DFT results

| formula | space group | system | theory | remark | result |
|---|---|---|---|---|---|
| GaRh₂CaSi | P4/nmm | - | HISS | - | calculated band gap 0.0 eV |
| BaAu3Si | I4mm | (100) surface, 7.0 Å film | HSEsol+SOC | - | E_vac − EF 3.6 eV |
| Sn₂TaZrSe₈ | P2/m | atomically thin sheet, 1 layer | DFT (r2SCAN) | - | density of states within about 0.2 eV of the Fermi energy 0.158 states/eV per atom |
| GaCdSbTe | R3m | Al_Ga defect, 1 in 7 | WC | doubtful: it includes the strain energy of another functional's geometry | ΔE_sub -0.1 eV |